DFT results

According to DFT-PBE, Ga2BAs3 (space group Imm2) ((010)-plane biaxial strain: -2%) has a largest As–ligand distance in the first coordination shell of 2.474 angstrom and a relative change in the (010) interplanar spacing of 1.022 %.